Calculated properties

Crystal; Symmetry; System; Theory; Result
tetragonal LuPb₂ (100); I4/mmm, no. 139; 7.7-Å-thick slab; HISS; calculated band-gap energy 0.00 eV
cubic Rh₇Ti; Fm3̄m, no. 225; neutral Rh antisite on the Ti site (Rh_Ti), supercell size: 32 atoms; HSE12; mean density of states in a window of roughly ±0.4 eV centred on EF 0.703 states/eV per atom